According to RPA@PBEsol//r²SCAN+rVV10, HF adsorbed on hydroxylated wurtzite ZnO(0001), with 5.6 bridging OH per nm² (coverage 0.92 per nm², intact) (remark: not checked against measurements; the slab has an unscreened polarization field; at best metastable, as a reacted form is lower in r2SCAN+rVV10) has an adsorption energy (negative if bound) of -0.32 eV.

According to r²SCAN+rVV10, an inhibitor layer of 1,2,4-triazole (bound by triazole + OH* → C2H2N3* + H2O) on a-Al2O3 (7.2 OH/nm²) (1.11 nm² supercell, coverage of 0.9 molecules/nm²) (remark: one patch of a glass that a learned potential made; sensitive to the site; some protons have moved; the slab has a lower form) has a mean length of the N-Al bonds to the surface of 1.96 Å, a mean Bader charge of a molecule's largest adsorbed fragment of -0.04 e and a change in the cell's dipole moment from the uninhibited surface (positive if its positive end points outward) of 0.14 e Å.